DFT results

We ran rev-vdW-DF2 on Al(2,4-pentanedionato)(CH3) adsorbed on the (10-11) face of Ru (acac: acetylacetonate) and found that its nearest-neighbour Al_ads–Ru_surf distance is 2.54 Å, its nearest-neighbour C_ads–Ru_surf distance is 2.13 Å, its nearest-neighbour O_ads–Ru_surf distance is 2.16 Å, its intra-adsorbate Al–C bond length is 1.96 Å, its maximum C-C bond length within the adsorbate is 1.51 Å and its intra-adsorbate Al–O bond length is 1.84 Å.